Compound  Space group  Theory  Result
ZrBaTe3  Pnma  Boltzmann equation in the hybrid HSE06  relative weight of the Wigner coherence term in κ_lat at 300 K (BTE with the HSE06 hybrid functional) 13.65 %; average fractional linewidth Γ/ω at T = 300 K from the HSE06 phonon BTE 2.87 %
Hf7Ba2O16  R-3  Boltzmann equation in the hybrid HSE06  relative weight of the Wigner coherence term in κ_lat at 300 K (BTE with the HSE06 hybrid functional) 14.29 %; lattice thermal conductivity anisotropy ratio κ_max/κ_min at 300 K (BTE, HSE06) 1.48; HSE06 lattice thermal conductivity along the least conductive direction at 300 K 3.99 W/(m·K); average fractional linewidth Γ/ω at T = 300 K from the HSE06 phonon BTE 2.74 %; direction-averaged lattice thermal conductivity κ_lat at 300 K from the HSE06 phonon BTE 4.62 W/(m·K)